* Eu2MgO3 (Immm), -0.8% biaxial strain in the (010) plane: DFT-PBEsol largest Eu–ligand distance in the first coordination shell 2.525 Å, out-of-plane strain normal to (010) 0.415 %